Computed values

At the ωB97X-D3(BJ) level, the gas-phase MoO2Cl2···Al(CH3)3 adduct formed prior to ligand exchange to MoO2(CH3)Cl and Al(CH3)2Cl (singlet spin state) shows a Mo–Cl distance (bond broken in the reaction) of 2.26 Å, a Mo-Cl MBO (bond broken on reaction) of 1.08, an Al–C distance (bond broken in the reaction) of 2.06 Å, an Al-C MBO (bond broken on reaction) of 0.66, a Mo-C internuclear distance for the bond formed in going from reactants to products of 2.58 Å and a Mayer bond index of the Mo-C bond that the reaction creates of 0.45.

At the ωB97X-D3(BJ) level, gas-phase ligand exchange between MoO2Br2 and BCl3 to form MoO2BrCl and BBrCl2 shows a Mo–Cl internuclear separation for the new bond in the first-listed product of 2.24 Å, a Mayer bond order between the newly bonded Mo and Cl atoms in the first product of 1.00, a q_Hirshfeld(Mo) in product 1 of 0.86 e, a d(B–Br) of the new bond in the second product of 1.90 Å, a second-product Mayer bond order for the newly created B–Br bond of 1.34 and a Hirshfeld charge of the boron atom in the second product of 0.14 e.